Crystal  Symmetry  System  Theory  Remark  Result
reaction Rh(EtCp)(chd)* → Rh(cyclo[CH2CHCHCHCHCH])(EtCp)* + H* on Rh(111) precovered with 10.2 H per nm²  -  1.57 nm² cell, chd: 1,3-cyclohexadiene  harmonic transition-state theory on rev-vdW-DF2  this method missed its lab check on clean surfaces' barriers; may be too fast, as any rise to the separated fragments isn't counted  200 °C forward rate constant, log10(k/s⁻¹) 6.7; 300 °C forward rate constant, log10(k/s⁻¹) 7.8; 400 °C forward rate constant, log10(k/s⁻¹) 8.6
amorphous In-Ga oxide (In:Ga = 1:5)  -  O atom (bonded to 2 In and 1 Ga at 1.86 to 2.26 Å), defect-free, quenched sample 3  LAK on r2SCAN geometries  such values missed their lab check; a learned potential made the glass  NQCC C_Q for ¹⁷O 3.68 MHz
bond cleavage in CH₂CCHCCH* yielding CH₂CCHC* and CH* on the Sc/Si-terminated (010) facet of ScSi (axes chosen so that c < a < b)  -  -  RPBE//rev-vdW-DF2  -  energy barrier for the surface reaction from the adsorbed initial state 1.10 eV; saddle-point energy with respect to the gaseous reactant -1.20 eV
RuCp2 adsorbed on Ru(0001) precovered with 3.8 CO per nm²  -  1.59 nm² cell  rev-vdW-DF2  -  smallest bond length between C of the adsorbate and Ru of the surface 2.35 Å; r_max(Ru–C), adsorbate-internal bonds 2.22 Å; longest carbon-carbon bond length in the adsorbate 1.47 Å
gaseous AlMe2(acac)  -  name: (acetylacetonato)dimethylaluminium  G0W0@ωB97X-D3(BJ)//ωB97X-D3(BJ)  not checked against measurements  vertical ionization energy from occupied level 2 (counted from the HOMO, degenerate levels as one) 9.8 eV; vertical ionization energy from occupied level 3 (counted from the HOMO, degenerate levels as one) 10.8 eV; vertical ionization energy from occupied level 4 (counted from the HOMO, degenerate levels as one) 10.9 eV; vertical ionization energy from occupied level 5 (counted from the HOMO, degenerate levels as one) 12.4 eV; vertical ionization energy from occupied level 6 (counted from the HOMO, degenerate levels as one) 12.9 eV; vertical ionization energy from occupied level 7 (counted from the HOMO, degenerate levels as one) 13.2 eV
wurtzite AlN  P63mc  Sc on Al's site next to Si on Al's site, charge -1, C1 symmetry  r2SCAN  -  average distance between the defect Si atom and 3 neighboring N atoms 1.805 Å; total spin magnetic moment 0 μ_B
HfZrO₄  #7  yttrium incorporated on the hafnium sublattice adjacent to the oxygen vacancy, polar orthorhombic phase, Hf and Zr in alternate (001) planes, charge 0, spin 1/2, on the O site with 2 Hf and 1 Zr at a mean 2.11 Å, about C1 symmetry, nucleus: Hf with 6 O at 2.02 to 2.22 Å, 3.6 Å from the atom with the most spin  DD-PBE0 on HSE06 geometries  -  local spin population from Voronoi analysis 0.144 electrons
reactant complex of the gas-phase abstraction Rh(C2H4)2(acac) + NH2 → Rh(CH3C(O)CHC(CH2)O)(C2H4)2 + NH3  -  doublet; acac: acetylacetonate  ωB97X-D3(BJ)  -  S − ΣS(free reactants) at 298 K, 1 bar -144.9 J/(mol K); d(Rh–N) of the additional bond between the reactants 2.18 Å; Rh-N MBO (additional reactant–reactant bond) 0.85; Hirshfeld charge of the first reactant fragment 0.26 e; total spin population on the atoms of the first reactant 0.66